Simulation summary

Crystal & Method & Remark & Si_Rh–V_Rh pair migration barrier along [1-10] [eV] & Si_Rh–V_Rh pair migration barrier along [33-2] [eV] & E$_{m}$ of the Si interstitial/interstitialcy along [1-10] [eV] & E$_{m}$ of the Si interstitial/interstitialcy along [33-2] [eV] \\
\hline
silicon diffusion along the Σ11 (113)[1-10] symmetric tilt grain boundary in face-centered cubic rhodium & r²SCAN & this method missed its lab check & 1.19 & 1.35 & 2.45 & 2.55 \\